Compound & Case & Method & Remark & Result \\
\hline
HF/Ge(100) at a coverage of 1.6 HF per nm² (starting from the clean p(2×2) buckled-dimer surface) & recoil ejection of F from the surface, kick along the outward normal to the F atom, which has 1 F-Ge bond to the surface and is outermost, 1.28 nm² cell at 0 K, one trajectory after a recoil of 5.227 eV & r²SCAN molecular dynamics & - & rise of the F (at 7.75 fs) 0.53 Å; rise of the F (at 16.65 fs) 1.04 Å; rise of the F (at 27.15 fs) 1.52 Å; rise of the F (at 40.65 fs) 2.03 Å; rise of the F (at 55.65 fs) 2.52 Å \\
initially bare cubic TaN(100), then modified (added F: 1.3 per nm²) & recoil ejection of F from the surface, kick along the outward normal to the F atom, which has 1 F-Ta bond to the surface and is outermost, 0.77 nm² cell at 0 K, one trajectory after a recoil of 6.29 eV & r²SCAN molecular dynamics & the fragment may still share charge with the slab where its flight was stopped & rise of the F (at 7 fs) 0.54 Å; rise of the F (at 15.13 fs) 1.07 Å; rise of the F (at 23.03 fs) 1.51 Å; rise of the F (at 33.92 fs) 2.05 Å; rise of the F (at 46.02 fs) 2.58 Å \\
(110) face of silicon with every top atom singly terminated by hydrogen and a subsequent HF loading of 4.8 nm⁻² & recoil ejection of F from the surface, kick along the outward normal to the F atom, which has 1 F-Si bond to the surface and is outermost, 1.25 nm² cell at 0 K, one trajectory after a recoil of 8.576 eV & r²SCAN molecular dynamics & - & rise of the F (at 6 fs) 0.54 Å; rise of the F (at 13.03 fs) 1.07 Å; rise of the F (at 20.03 fs) 1.50 Å; rise of the F (at 30.53 fs) 2.05 Å; rise of the F (at 41.03 fs) 2.52 Å; rise of the F (at 54.53 fs) 3.05 Å \\